Computed values

Within HSEsol, trigonal Hg₂SSe (112̄0) [P3m1, #156] (thickness t = 8.5 Å) is found to have a calculated minimum direct band gap of 1.617 eV.
The (11-20) surface of InGaAlSb3 [P3m1] (4.4 Å film) was studied in PW91, where its electron affinity χ equals 3.80 eV.